MgGd2Ge2 (P4/mbm, No. 127) was studied in LDA (VWN), where its total magnetic moment per atom equals 2.82 μB per atom.

Within GGA-PBE, ordered Ga0.5Al0.5P (P3m1, No. 156) (uniaxially strained by -1.5% along [11-20]) is found to have a min. optical phonon freq. at Γ (imag. as negative) of 68.92 cm-1, a relative permittivity ε_r (electronic contribution, averaged over directions) of 9.234 and a directionally averaged long-wavelength refractive index of 3.039.

Within r²SCAN, ordered In0.5Ga0.5Se (I222, No. 23) is found to have a volume of 26.1 A^3/atom.

PbSi5C5Sn (P3m1, No. 156) (at 1 GPa) was studied in LDA, where its volume equals 13.0 A^3/atom.

Within GGA-PBE, ordered Bi2Se0.75S0.25 (P3m1, No. 156) (uniaxially strained by +1.6% along [0001]) is found to have an a-axis lattice constant of 4.210 Å, a lattice parameter c of 24.74 Å, a crystal density of 8.489 g cm⁻³, a mean nearest-neighbor separation of 3.027 Å, a min. S–1NN distance of 2.913 Å and a maximum first-shell S–neighbour separation r_max of 3.257 Å.

Within GGA-PBE, SrCaMn2Bi4 (P4mm, No. 99) (uniaxially strained by -1.2% along [100]) (remark: not the ground state) is found to have a spin polarization P close to the Fermi level of -27.80 %, a highest spin moment of any atom of 3.780 μ_B, an elastic strain energy of 0.780 meV per atom and a longitudinal stress in uniaxial tension (+) or compression (−) of -0.654 GPa.

Within LDA, cobalt monogermanide (CoGe) (P63/mmc, No. 194) is found to have a volume of 12.8 A^3/atom.

Within LDA (VWN), B1 indium mononitride (at the lattice parameters of ZrN) is found to have a theoretical smallest valence-to-conduction band gap at the same k-point of 1.516 eV. Experimentally, unstrained InN (P63mc) has a band gap of 0.7 eV (approximate).

Ti3MoN4 (Cmmm, No. 65) was studied in LDA (remark: doubtful: it includes the strain energy of another functional's geometry), where its ΔH_f equals -1.79 eV per atom.

Ge2ScGaS5 (P3m1) was studied in rev-vdW-DF2 (remark: doubtful: the gap is so narrow that the bands may be crossed or inverted), where its theoretical smallest valence-to-conduction band gap at the same k-point equals 0.855 eV.

ordered HgSe0.5Te0.5 (P3m1, No. 156) (uniaxially strained by +1% along [11-20]) was studied in Stillinger-Weber (force field), where its elastic strain energy equals 0.434 meV per atom and its longitudinal stress in uniaxial tension (+) or compression (−) equals 0.474 GPa.

ordered Ga0.75Al0.25As (P-4m2, No. 115) was studied in r²SCAN, where its isotropic shear modulus μ (Hill approximation) equals 47.01 GPa, its isotropic Young's modulus in the Voigt–Reuss–Hill (VRH) scheme equals 116.2 GPa, its polycrystalline Poisson's ratio ν (Hill average) equals 0.236, its empirically predicted hardness H_V equals 7.098 GPa and its longitudinal acoustic velocity (polycrystalline average) equals 5.281 km/s.

MoGeSi (Cmcm, No. 63) ((010) biaxial strain, ε = -2%) was studied in GGA-PBEsol, where its theoretical VBM–CBM gap equals 0.00 eV.

ScIn2N3 (Cmc21, No. 36) (uniaxially strained by +0.5% along [001]) was studied in GGA-PBE, where its volume equals 15.5 A^3/atom.

Within GGA-PBE, ordered Sc0.75Ga0.25N (Pm, No. 6) (at the lattice parameters of In3GaN4) is found to have a theoretical VBM–CBM gap of 2.43 eV.

Within r²SCAN, ordered Mg0.5Hg0.5S (R3m, No. 160) is found to have a min. optical phonon freq. at Γ (imag. as negative) of 45.60 cm-1.

Within r²SCAN, BaHfSi3O9 (P-6c2, No. 188) (+1.6% (0001) biaxial strain, out-of-plane dimension fixed) is found to have a mean nearest-neighbor separation of 1.744 Å, a min. Ba–1NN distance of 2.843 Å and a maximum first-shell Ba–neighbour separation r_max of 2.843 Å.

rock-salt lead monoselenide (Fm-3m, No. 225) was studied in AM05, where its bulk modulus B equals 51 GPa. Measurements on it find a bulk modulus of 54.1 GPa (298 K).

Mg2HfSiO6 (R3, No. 146) (uniaxially strained by +2.4% along [0001]) was studied in GGA-PBEsol, where its theoretical smallest valence-to-conduction band gap at the same k-point equals 4.727 eV.

ordered Nb0.25Ta0.75Si (Pmm2, No. 25) was studied in PET-OMAD-S (machine-learned potential), where its bulk modulus B equals 178 GPa.

Hf2W3N5 (R-3m, No. 166) was studied in GGA-PBEsol, where its ΔH_f equals -0.76 eV per atom.

Co2ZrSi6 (P-3m1, No. 164) ((11-20) biaxial strain, ε = +1%) was studied in GGA-PBE, where its out-of-plane strain normal to (11-20) equals -0.869 %.

Within vdW-DF2, half-Heusler NbCoSb (remark: without LO-TO splitting) is found to have a highest optical phonon frequency at Γ of 199 cm-1.

Within r²SCAN, ScAlZrO5 (Amm2) (at 6 GPa) (remark: doubtful) is found to have an electron band mass of 2.72 m₀.